Calculations on YSc2Hf3C3N3 in Cm with hybrid DFT (HSE06) (remark: doubtful: it includes the strain energy of another functional's geometry) yield a mixing energy relative to YSc2Hf3N6 and YSc2Hf3C6 in the C2/m structure of -148.5 meV/atom.